Calculated properties

When MnPbCs2F6 in No. 225 is calculated with r2SCAN+U, the average linear thermal expansivity at T = 300 K from a full QHA calculation with r2SCAN+U is 17.6 ×10⁻⁶ K⁻¹ and the proportion of the positive part of the thermal expansion coefficient α at 300 K cancelled by phonons with Grüneisen parameter γ < 0, from r2SCAN with a Hubbard U correction is 3 %.